Calculated properties

Calculations on the reaction Si-H* + RuCp2 → Si-Ru(C5H5)* + CpH (with further changes of bonds; RuCp2 = bis(cyclopentadienyl)ruthenium) on Si(100)-(2×1) with one Si–OH and one Si–H per dimer and all Si–OH sites along the same edge of the row (in-plane cell area 1.18 nm²) with r2SCAN+rVV10 (remark: other bonds change too) yield a length of the new Ru-Si bond in the product of 2.36 Å. With r2SCAN+rVV10, we obtain for the reaction Si-H* + RuCp2 → Si-Ru(C5H5)* + CpH (with further changes of bonds; RuCp2 = bis(cyclopentadienyl)ruthenium) on H/Si0.5Ge0.5(100)-(2×1) (two H per dimer, one on each atom) (in-plane cell area 1.22 nm²) (remark: one random arrangement of the alloy; other bonds change too) a length of the new Ru-Si bond in the product of 2.32 Å.